Computed values

- monoclinic HfO2 (P21/c), La on Hf's site next to Y on Hf's site, charge -1, spin 1/2, about C1 symmetry, nucleus: O with 1 Hf at 2.06 Å, 1 O at 2.13 Å, 1 Y at 2.17 Å and 1 La at 2.30 Å, with the most spin: HSE06 (remark: this charge is never the stable one) ¹⁷O Fermi contact term -53.5 MHz, anisotropic ¹⁷O hyperfine coupling constant b (A∥ = a + 2b) -89.2 MHz, nuclear quadrupole coupling constant of ¹⁷O -9.72 MHz, η$_{EFG}$ 0.23, spin density integrated over the atom's Voronoi cell 0.544 electrons, s-orbital spin population in the atom's PAW sphere 0.010 electrons
- α-aluminium oxide (R$\bar{3}$c, #167), Ge$_{Al}$–Ca$_{Al}$ center, charge -1, spin 1/2, about C3 symmetry, nucleus: O with 2 Al at 1.82 to 1.84 Å, 1 Ge at 2.02 Å and 1 Ca at 2.29 Å, 2.02 Å from the atom with the most spin, mean of 3 alike: PBEsol on HSE06 geometries (remark: this charge is never the stable one) ¹⁷O Fermi contact term -60.6 MHz, anisotropic ¹⁷O hyperfine coupling constant b (A∥ = a + 2b) -10.3 MHz, nuclear quadrupole coupling constant of ¹⁷O 3.75 MHz, spin density integrated over the atom's Voronoi cell 0.066 electrons
- β-gallia (C2/m, #12), Mg$_{Ga}$–Mg$_{Ga}$ center, charge 0, spin 1, on the Ga site with 4 O at a mean 1.84 Å and the Ga site with 6 O at a mean 2.00 Å, about C1 symmetry, nucleus: O with 3 Ga at 1.87 to 2.02 Å, 3.96 Å from the atom with the most spin: r2SCAN on HSE06 geometries (remark: in a test radical the isotropic part was over 25% off the all-electron value) ¹⁷O Fermi contact term -30.4 MHz, anisotropic ¹⁷O hyperfine coupling constant b (A∥ = a + 2b) -22.0 MHz
- monoclinic zirconium oxide, Ca$_{Zr}$–C$_{O}$ center, charge -1, spin 1/2, on the O site with 3 Zr at a mean 2.09 Å, about C1 symmetry, nucleus: O with 1 C at 1.44 Å and 3 Zr at 2.22 to 2.25 Å, 1.44 Å from the atom with the most spin: r2SCAN on HSE06 geometries (remark: in a test radical the isotropic part was over 25% off the all-electron value) ¹⁷O Fermi contact term -20.9 MHz, anisotropic ¹⁷O hyperfine coupling constant b (A∥ = a + 2b) -11.6 MHz
- rock salt magnesia, Ti$_{Mg}$–N$_{O}$ center, charge +2, spin 1/2, about C2v symmetry, nucleus: O with 1 Ti at 2.01 Å and 5 Mg at 2.14 to 2.23 Å, 4.01 Å from the atom with the most spin: r2SCAN on HSE06 geometries (remark: in a test radical the isotropic part was over 25% off the all-electron value) ¹⁷O Fermi contact term 2.10 MHz, anisotropic ¹⁷O hyperfine coupling constant b (A∥ = a + 2b) 0.28 MHz
- cubic Y2O3 (Ia-3), Zr on Y's site next to Zr on Y's site, charge -1, spin 1/2, on the Y site with 6 O at a mean 2.28 Å and the Y site with 6 O at a mean 2.28 Å, about C1 symmetry, nucleus: O with 1 Zr at 2.17 Å and 3 Y at 2.26 to 2.31 Å, 2.17 Å from the atom with the most spin: PBEsol on HSE06 geometries ¹⁷O Fermi contact term -5.39 MHz, anisotropic ¹⁷O hyperfine coupling constant b (A∥ = a + 2b) -3.11 MHz, nuclear quadrupole coupling constant of ¹⁷O -0.92 MHz, spin density integrated over the atom's Voronoi cell 0.053 electrons
- HfZrO$_{4}$ (hafnium zirconate) (Pc, #7), Va$_{O}$–Ta$_{Hf}$ center, polar orthorhombic phase, Hf and Zr in alternate (001) planes, charge -2, spin 1/2, on the O site with 1 Hf and 2 Zr at a mean 2.11 Å, about C1 symmetry, nucleus: O with 2 Zr at 2.08 to 2.20 Å, 1 Hf at 2.15 Å and 1 Ta at 2.38 Å, 2.38 Å from the atom with the most spin: DD-PBE0 on HSE06 geometries ¹⁷O Fermi contact term -6.75 MHz, anisotropic ¹⁷O hyperfine coupling constant b (A∥ = a + 2b) -2.98 MHz, nuclear quadrupole coupling constant of ¹⁷O -1.41 MHz, spin density integrated over the atom's Voronoi cell 0.038 electrons